DFT results

rhombohedral Sn2InLiCl6 (No. 146) / r2SCAN+rVV10 / energy above the convex hull 88 meV per atom / cohesive energy 3.19 eV atom⁻¹ / D_calc 3.35 g/cm^3 / heat of formation with spin-orbit effects included -1.280 eV atom⁻¹
Rb5AuO (C2/c) / DFT-r2SCAN / plasma frequency 1.34 eV / root mean square (RMS) electron velocity on the Fermi surface 2.96 ×10⁵ m/s / λ × ρ0 85.5 ×10⁻¹⁶ Ω m² / lowest free-carrier plasma energy 1.15 eV / max. plasma freq. 1.47 eV / resistivity × MFP along the best axis 73.7 ×10⁻¹⁶ Ω m²
triclinic CrGa2S4 (No. 2) / r2SCAN+rVV10 / ⟨V_Bader⟩(Ga) 12.7 Å^3 / ⟨V_Bader⟩(Cr) 10.8 Å^3 / ⟨V_Bader⟩(S) 26.1 Å^3
cubic PuIn3Cs4Br12 (No. 229) / r2SCAN+U / mean atoms-in-molecules (AIM) charge on Cs 0.89 e / mean atoms-in-molecules (AIM) charge on In 0.99 e / mean atoms-in-molecules (AIM) charge on Pu 1.87 e / mean atoms-in-molecules (AIM) charge on Br -0.70 e
monoclinic C12H19NO4 (No. 4) / r2SCAN+rVV10 / V/N 8 Å³ per atom
orthorhombic Zn3Y3Ge (No. 44) / DFT-r2SCAN / plasma frequency 3.21 eV / root mean square (RMS) electron velocity on the Fermi surface 3.77 ×10⁵ m/s / λ × ρ0 18.8 ×10⁻¹⁶ Ω m² / lowest free-carrier plasma energy 1.15 eV / max. plasma freq. 3.91 eV / resistivity × MFP along the best axis 13.1 ×10⁻¹⁶ Ω m²
monoclinic PtCa2Sb (No. 11) / r2SCAN+rVV10 / real part of the dielectric function at 633 nm 7.8 / Im(ε) at 633 nm 18
orthorhombic In3Ir2HfY2 (No. 38) / DFT-r2SCAN / ratio of absorption cross-section to particle volume for a small sphere suspended in water at wavelengths of 400 to 700 nm 17 μm²/μm³ / ratio of absorption cross-section to particle volume for a small sphere suspended in water at wavelengths of 700 to 1350 nm 4.6 μm²/μm³
monoclinic NpPb2Cs2S6 (No. 12) / r2SCAN+rVV10 / size of the spin moment per neptunium atom with spin-orbit interaction included 1.52 μ_B
KTlTe (Pnma) / r2SCAN+rVV10 / distance between the nearest thallium and tellurium atoms 3.21 Å / distance between the nearest potassium and tellurium atoms 3.42 Å
hexagonal Sn2GaZr6 (No. 189) / DFT-r2SCAN / real part of the dielectric function at 633 nm -4.6 / Im(ε) at 633 nm 18
monoclinic bismuth diselenide (No. 12) / r2SCAN+rVV10 / K/μ 1.93 / longitudinal speed of sound 2.31 km/s / transverse elastic wave velocity vt 1.28 km/s / average speed of sound 1.42 km/s / Debye temperature 136 K / minimum lattice thermal conductivity κ_min 0.28 W/m·K
orthorhombic TaMnSr4O8 (No. 65) / r2SCAN+U / E(VB) − E(VB−1) in the spin channel of the valence-band maximum 1.65 eV
orthorhombic CoTaSi (No. 62) / DFT-r2SCAN / lightness in the CIE L*a*b* color space 77 / a* coordinate in CIELAB color space 0.00 / CIELAB b* 2 / chroma C* 2
C10H14CrN2NaO8 (C2/c) / r2SCAN+rVV10 / E_f -0.7 eV atom⁻¹
orthorhombic Al3Hf2Sc (No. 74) / DFT-r2SCAN / Sc atomic magnetic moment μ(Sc) 0.27 μ_B